First-principles data

FKO₂Te (space group P2₁/c, #14) | HSE06 hybrid DFT | computed least direct gap: 5.01 eV | computed band gap with spin-orbit coupling: 4.98 eV | computed least direct gap with spin-orbit coupling: 4.98 eV
Na4Ni5O10 (space group P-1) | r²SCAN+U | computed least direct gap: 0.74 eV
C2H6BiN9OS (space group P-1) | HSE06 hybrid DFT | computed least direct gap: 3.88 eV | computed band gap with spin-orbit coupling: 3.11 eV | computed least direct gap with spin-orbit coupling: 3.25 eV
AlCuO₈W₂ (space group P2/c, #13) | HSE06 hybrid DFT | computed least direct gap: 1.89 eV | computed band gap with spin-orbit coupling: 1.68 eV | computed least direct gap with spin-orbit coupling: 1.84 eV
AsPSr₂Zn (space group P2₁/m, #11) | HSE06 hybrid DFT | computed least direct gap: 1.17 eV | computed band gap with spin-orbit coupling: 1.16 eV
Al₇Se₁₀ (space group R32, #155) | HSE06 hybrid DFT | computed least direct gap: 3.06 eV | computed band gap with spin-orbit coupling: 3.02 eV
F₈NaSr₂Y (space group I-4m2, #119) | HSE06 hybrid DFT | computed least direct gap: 9.01 eV | computed band gap with spin-orbit coupling: 8.98 eV
YBi3O4Cl4 (space group Pmm2) | HSE06 hybrid DFT | computed least direct gap: 3.82 eV | computed band gap with spin-orbit coupling: 3.37 eV | computed least direct gap with spin-orbit coupling: 3.37 eV
BaBr₈PbSr₂ (space group Pmmm, #47) | HSE06 hybrid DFT | computed least direct gap: 4.66 eV | computed band gap with spin-orbit coupling: 3.76 eV | computed least direct gap with spin-orbit coupling: 3.85 eV
F₄HgPd (space group P2₁/c, #14) | HSE06 hybrid DFT | computed least direct gap: 2.51 eV
TlTmTe2 (space group R-3m) | HSE06 hybrid DFT (remark: 4f levels left out) | computed least direct gap: 2.06 eV | computed band gap with spin-orbit coupling: 0.82 eV | computed least direct gap with spin-orbit coupling: 1.83 eV
K3Au3Sb2 (space group R-3m) | HSE06 hybrid DFT | computed least direct gap: 1.42 eV | computed band gap with spin-orbit coupling: 1.10 eV | computed least direct gap with spin-orbit coupling: 1.10 eV